DFT results

Calculations on Ba2BiScS5 in Cmc21, orthorhombic with r2SCAN+rVV10 yield a mean Bader basin volume (Ba) of 26.4 Å³, a mean Bader basin volume (Bi) of 24.2 Å³, a mean Bader basin volume (Sc) of 10.9 Å³ and a mean Bader basin volume (S) of 30.2 Å³.
With DFT-r2SCAN, we obtain for La3YIn2 in Pmc21, orthorhombic an elastic constant (C11) of 61.2 GPa, an elastic constant (C12) of 38.3 GPa, an elastic constant (C13) of 25.4 GPa, an elastic constant (C22) of 80.8 GPa, an elastic constant (C23) of 21.0 GPa and an elastic constant (C33) of 74.5 GPa.
With DFT-HSE06, we obtain for Sc2NiGe2 in P4/mbm, tetragonal a calculated band gap of 0.0 eV.
With DFT-r2SCAN, we obtain for MgHf2Ni2 in P4/mbm, tetragonal (remark: metallic, and in good metals electrons carry most of the heat) a bulk over shear modulus of 2.48, a longitudinal sound speed of 4.42 km/s, a transverse sound speed of 2.26 km/s, a mean sound speed of 2.54 km/s, a Debye temperature of 295 K and a minimum lattice thermal conductivity of 0.76 W/(m K).
Calculations on CoNi3Pt in P21/m with DFT-r2SCAN yield a plasma frequency of 5.15 eV, a rms Fermi velocity of 3.14 ×10⁵ m/s, a resistivity times mean free path of 8.57 ×10⁻¹⁶ Ω m², a lowest plasma frequency of 4.96 eV, a highest plasma frequency of 5.30 eV and a resistivity times mean free path along best axis of 7.33 ×10⁻¹⁶ Ω m².
With DFT-r2SCAN, we obtain for CaScGa3 in Cmcm, orthorhombic an absorption of a small sphere in water (400 to 700 nm) of 19 μm²/μm³ and an absorption of a small sphere in water (700 to 1350 nm) of 6.2 μm²/μm³.
With r2SCAN+rVV10, we obtain for MnSn2Te3 in Pnma, orthorhombic a field gradient Vzz (Mn) of -1.79 ×10²¹ V/m², a field gradient's asymmetry (Mn) of 0.79, a quadrupole coupling size (Mn) of 14.3 MHz and a highest NQR line (Mn) of 3.91 MHz.
With r2SCAN+U, we obtain for MnTa2O6 in P-31m, trigonal an electron mass (in the ab plane) of 1.1 m_e and an electron mass (along c) of 2.5 m_e.
With DFT-r2SCAN, we obtain for YMg2Au2 in P21/m, monoclinic an electrons per atom (filled shells, Y 4d) of 2.4, a band centre from the Fermi level (filled shells, Y 4d) of -2.34 eV, an electrons per atom (filled shells, Au 5d) of 9.7 and a band centre from the Fermi level (filled shells, Au 5d) of -5.05 eV.
With r2SCAN+rVV10, we obtain for SnIr2Te6 in C2/m a nearest neighbours (Ir–Te) of 2.66 Å and a nearest neighbours (Sn–Te) of 2.93 Å.
Calculations on InTe in R3m, rhombohedral with r2SCAN+rVV10 yield an electron mass (in the ab plane) of 0.28 m_e and an electron mass (along c) of 0.25 m_e. As measured, InTe (tetragonal, I4/mcm) has an electron mass of 0.09 m_e.
With DFT-r2SCAN, we obtain for Mg2ZrIn4 in I4/mmm, tetragonal a reflectance (450 nm) of 62 %, a reflectance (550 nm) of 61 %, a reflectance (633 nm) of 64 % and a reflectance (650 nm) of 63 %.